Calculated properties

Crystal  Symmetry  Case  Theory  Remark  Result
monoanion [Ta(C2H4O2)(OH)4]⁻ in water solution  -  octahedral, singlet, ligand bound by 2 alcohol O; ligand, in any protonation state: ethylene glycol  ωB97M-V/SMD//B3LYP-D4 with 12 explicit outer waters  -  total IAO charge on the outer water molecules -0.33 e
rutile germanium dioxide  No. 136  Al in an interstitial position (Al_i), direction-averaged, q = +3, n_def = 1e20 cm⁻³, carrier-phonon scattering not included  PBEsol (partly with r²SCAN force constants) + T-matrix and Boltzmann transport  the same calculation in r2SCAN missed its lab check on dopants that give free carriers; the defect's scattering is probably a little low  LTC at room temperature with the defect modelled as massless and altering only the interatomic force constants 27.6 W/(m K)
B2H6 adsorbate on bixbyite Y2O3(111) bearing 3.1 bridging F per nm² from fluorination  -  coverage 0.52 per nm², reacted: 1 of its B on 1 O and 1 Y, 1 of its B on 1 Y, 2 of its H on 1 Y, rearranged, and in the adsorbate 1 B-H bond opened  HSE06-D3//r²SCAN+rVV10  not checked against measurements; other products may be lower  reaction energy for chemisorption from the gas, with reaction at the surface (negative = exothermic) -2.04 eV
wurtzite gallium nitride  -  defect pair of Ca on the Ga site and Sc on the Ga site (Ca_Ga–Sc_Ga), charge 0, spin 1/2, about C1 symmetry, nucleus: N with 4 Ga at 1.92 to 1.96 Å, 2.88 Å from the atom with the most spin  DFT-HSE06  -  principal component of A(¹⁴N) with the smallest absolute value 0.61 MHz; intermediate-magnitude principal value of the ¹⁴N hyperfine tensor 0.62 MHz; largest-magnitude principal component of the nitrogen-14 hyperfine interaction 10.8 MHz; core-polarization correction to the ¹⁴N Fermi-contact hyperfine coupling -3.33 MHz
otherwise H-covered Si(110)  -  reaction C2H4(g) → C2H4* (addition to dangling bonds; one C atom bonds to each site) at two top atoms that face each other across a trough (bare Ge and bare Ge), 1.25 nm² cell  rev-vdW-DF2//r²SCAN+rVV10  not checked against measurements  adsorption energy before reaction (negative if bound) -0.51 eV; reaction energy from separated reactants to product -2.12 eV
amorphous multicomponent oxide with In, Ga and Zn cations in a mole ratio of 3:1:1  -  In atom (neighbours O at 2.05, 2.08, 2.09 and 2.22 Å; H at 2.02 Å; nearest metal Zn at 3.15 Å; 2.02 Å from the defect) at an O vacancy holding one H (charge +1; as H on metal; the missing O was bonded to 4 In; nearest metals In at 2.1 Å, In at 2.3 Å, In at 2.3 Å, In at 2.5 Å and In at 3.1 Å)  LAK on r²SCAN geometries  such values missed their lab check, which had only other elements; a learned potential made the glass  C_Q (e²qQ/h) of ¹¹⁵In -201 MHz; quadrupolar asymmetry 0.35
Se-for-Si substitution near the SiO2/Si(001) interface  -  in the silicon, 3.7 Å away from interface 1  DFT-r2SCAN  one site in one model; shallow levels aren't counted  thermodynamically stable charge state with the Fermi level at the Si valence band maximum 2 e; stable charge state with the Fermi level at the conduction band minimum of Si 0.00 e
rutile tin dioxide  No. 136  defect pair of N on the O site and Zn on the Sn site (N_O–Zn_Sn), charge 0, spin 1/2, about C1 symmetry, nucleus: Zn with 5 O at 1.92 to 2.22 Å, part of the defect, 2.46 Å from the atom with the most spin  DFT-HSE06  the isotropic part lacks core polarization  ⁶⁷Zn isotropic hyperfine interaction A_iso -10.6 MHz; ⁶⁷Zn dipolar hyperfine coupling T (A∥ = a_iso + 2T) -1.84 MHz